Simulation summary

LiNi2O4 [Fd-3m] by r2SCAN meta-GGA => formation energy -1.3 eV per atom